Task: estimate the SevenNet-l3i5+D3(BJ) (machine-learned potential) result for triclinic YTaBr7Cl [P1, #1].
Answer: volume 32 Å³/atom

Q: What does DFT (LDA) give for the trigonal SnSiGe2 (11-20) surface [P3m1, #156] (8.2 Å film, hydrogen-capped)?
A: The electron affinity (EA) is 3.2 eV.

Task: estimate the DFT-PBEsol result for the (010) surface of CoFe [Cmmm] (6.0 Å film).
Answer: average nearest-neighbor distance 2.382 Å, film thickness (nucleus to nucleus) 4.021 Å and smallest interatomic separation 2.350 Å

Task: estimate the PBEsol+U result for rhombohedral In4AlP3As2 [R3m, #160].
Answer: computed maximum gap around the Fermi energy 0.348 eV and computed energy of the lowest unoccupied state relative to the highest occupied state 0.348 eV

Task: estimate the PBE0 result for monoclinic B6P5N [Cm, #8].
Answer: computed maximum gap around the Fermi energy 2.765 eV and computed energy of the lowest unoccupied state relative to the highest occupied state 2.765 eV

Q: What does HSEsol give for a neutral V vacancy in a sheet of WVS4 (36-atom cell)?
A: The total spin magnetic moment of the cell is 5 Bohr magnetons and the largest local magnetic moment (spin contribution) is 0.751 Bohr magnetons.

Q: What does DFT-PBE give for the monoclinic CdSnO3 (001) surface [C2/m, #12] (7.2 Å film)?
A: The surface energy per unit area is 0.8 J m-2.

Task: estimate the LAK result for a sheet of Bi2Br3Cl3 (remark: doubtful).
Answer: ionization energy 7.9 eV

Task: estimate the SCAN result for neutral Ti_i in trigonal TiSnTaS6 [P3m1, #156] (36-atom cell, from the pure elements) (remark: doubtful: it includes the strain energy of another functional's geometry).
Answer: energy of formation -1.6 eV

Task: estimate the PBE+D3(BJ) result for the zinc-blende ZnS (110) surface [F-43m, #216] (11.4 Å film).
Answer: surface energy per unit area 0.7 J m-2

Q: What does DFT-PBEsol give for the rhombohedral B2NP (11-20) surface [R3m, #160] (5.8 Å film)?
A: The ionization energy is 5.4 eV.

Q: What does DFT-PBEsol give for the monoclinic NiWO4 (001) surface [P2/c, #13] (7.3 Å film) (remark: not the ground state)?
A: The magnetic moment is 0.3 Bohr magnetons per atom.